Calculated properties

- Al substituted at the Ti position in non-crystalline TiSi, mean over sites: r²SCAN (remark: not checked against measurements; a learned potential made the glass; some hops differ from the host atom's; sites were chosen for an easy hop of the host's atom) Eb(solute–V_Ti), neighbouring pair, positive for attraction -0.09 eV
- Pt on Ti's site in amorphous TiN, mean over sites: RPBE on r2SCAN geometries (remark: not checked against measurements; a learned potential made the glass; some hops differ from the host atom's; sites were chosen for an easy hop of the host's atom) Eb(solute–V_Ti), neighbouring pair, positive for attraction -0.23 eV, Ea(vacancy hop) − Ea(Ti self-hop), from barrier difference minus vacancy binding -0.42 eV
- Sn substituted at the Ti position in non-crystalline TiN, mean over sites: RPBE on r2SCAN geometries (remark: not checked against measurements; a learned potential made the glass; some hops differ from the host atom's; sites were chosen for an easy hop of the host's atom) Eb(solute–V_Ti), neighbouring pair, positive for attraction 0.33 eV, Ea(vacancy hop) − Ea(Ti self-hop), from barrier difference minus vacancy binding -0.96 eV
- Ta substituted at the Ti position in non-crystalline Ti47N33O20, mean over sites: r²SCAN (remark: not checked against measurements; a learned potential made the glass; sites were chosen for an easy hop of the host's atom) Eb(solute–V_Ti), neighbouring pair, positive for attraction 0.14 eV, Em into a neighbouring V_Ti 1.19 eV, Ea(vacancy hop) − Ea(Ti self-hop), from barrier difference minus vacancy binding 0.13 eV
- Ag on Ti's site in amorphous TiSi, mean over sites: RPBE on r2SCAN geometries (remark: not checked against measurements; a learned potential made the glass; some hops differ from the host atom's; sites were chosen for an easy hop of the host's atom) Eb(solute–V_Ti), neighbouring pair, positive for attraction 0.09 eV
- Y substituted at the Ti position in non-crystalline TiN, mean over sites: r²SCAN (remark: not checked against measurements; a learned potential made the glass; sites were chosen for an easy hop of the host's atom) Eb(solute–V_Ti), neighbouring pair, positive for attraction 0.31 eV, Em into a neighbouring V_Ti 0.98 eV, Ea(vacancy hop) − Ea(Ti self-hop), from barrier difference minus vacancy binding -0.67 eV
- Ir substituted at the Ti position in non-crystalline TiN, mean over sites: PBEsol on r2SCAN geometries (remark: not checked against measurements; a learned potential made the glass; some hops don't start from their lowest state; some hops differ from the host atom's; sites were chosen for an easy hop of the host's atom) Eb(solute–V_Ti), neighbouring pair, positive for attraction -0.31 eV, Ea(vacancy hop) − Ea(Ti self-hop), from barrier difference minus vacancy binding -0.45 eV